Simulation summary

transition-state theory on HSE06-D3(BJ)//r2SCAN+rVV10 gives hexafluoroacetylacetone (enol) adsorbed on non-crystalline SiO<sub>2</sub> with 4.1 surface OH groups per square nanometer (surface cell area 1.45 nm², p = 10 Pa) (remark: not checked against measurements; one patch of a glass that a learned potential made; the slab has a lower form) a log10(equilibrium coverage) of the molecularly adsorbed species at 250 °C, as a fraction of sites and with reactions neglected of -7.1. transition-state theory on ωB97M-V//r2SCAN+rVV10 predicts that bis(ethylcyclopentadienyl)ruthenium adsorbed on a full inhibitor layer of bis(dimethylamino)dimethylsilane (bound by SiMe2(NMe2)2 + H* → SiC4H12N* + C2H7N; 2.3 per nm²), less one molecule per cell, on hydroxylated monoclinic ZrO<sub>2</sub> (-111) surface with a bridging OH density of 4.5 nm⁻² (surface cell area 1.33 nm², p = 10 Pa) (remark: not checked against measurements; with estimated vibrations) has a log10(equilibrium coverage) of the molecularly adsorbed species at 250 °C, as a fraction of sites and with reactions neglected of -2.3. transition-state theory on HSE06-D3(BJ)//r2SCAN+rVV10 gives Si3H8 adsorbed on a-Si<sub>3</sub>N<sub>4</sub> surface bearing 4.3 NH<sub>2</sub> groups and 4.3 NH groups per nm² (surface cell area 1.16 nm², p = 10 Pa) (remark: not checked against measurements; one patch of a glass that a learned potential made; the slab has a lower form) a log10(equilibrium coverage) of the molecularly adsorbed species at 250 °C, as a fraction of sites and with reactions neglected of -6.1. transition-state theory on optB88-vdW//r2SCAN+rVV10 gives (cyclopentadienyl)tris(dimethylamido)hafnium adsorbed on a full inhibitor layer of N,N-dimethylaniline (bound by PhNMe2 → C8H10N* + ½ H2; 2.0 per nm²), less one molecule per cell, on bare W(110) surface (surface cell area 1.48 nm², p = 10 Pa) (remark: not checked against measurements; with estimated vibrations) a log10(equilibrium coverage) of the molecularly adsorbed species at 250 °C, as a fraction of sites and with reactions neglected of -2.2. transition-state theory on r2SCAN+rVV10 gives Mo(CO)6 adsorbed on a full inhibitor layer of ethanethiol (bound by EtSH + OH* → C2H5S* + H2O; 4.5 per nm²), less one molecule per cell, on amorphous Al2O3 with 7.2 OH per nm² (1.11 nm² cell, gas at 10 Pa) (remark: not checked against measurements; one patch of a glass that a learned potential made; the slab has a lower form; with estimated vibrations) a log10(equilibrium coverage) of the molecularly adsorbed species at 250 °C, as a fraction of sites and with reactions neglected of -6.7. transition-state theory on rev-vdW-DF2//r2SCAN+rVV10 gives (ethylcyclopentadienyl)(pyrrolyl)ruthenium adsorbed on a full inhibitor layer of aniline (bound by aniline → C6H6N* + ½ H2; 1.9 per nm²), less one molecule per cell, on bare Ru(0001) surface (surface cell area 1.57 nm², p = 10 Pa) (remark: not checked against measurements; with estimated vibrations) a log10(equilibrium coverage) of the molecularly adsorbed species at 250 °C, as a fraction of sites and with reactions neglected of 0.0. transition-state theory on r2SCAN+rVV10 gives Mo(C6H6)2 adsorbed on a full inhibitor layer of acetylacetone (enol) (bound by Hacac → C5H7O2* + ½ H2; 3.4 per nm²) on pristine TiN(100) (surface cell area 1.78 nm², p = 10 Pa) (remark: not checked against measurements; a structure isn't fully relaxed; its electronic state is in doubt; with estimated vibrations) a log10(equilibrium coverage) of the molecularly adsorbed species at 250 °C, as a fraction of sites and with reactions neglected of -7.6. transition-state theory on r2SCAN+rVV10 predicts that bis(cyclopentadienyl)cobalt adsorbed on a full inhibitor layer of acetylacetone (enol) (bound by Hacac → C5H7O2* + ½ H2; 2.7 per nm²), less one molecule per cell, on bare Cu(111) (1.48 nm² cell, gas at 10 Pa) (remark: not checked against measurements; with estimated vibrations) has a log10(equilibrium coverage) of the molecularly adsorbed species at 250 °C, as a fraction of sites and with reactions neglected of -3.1.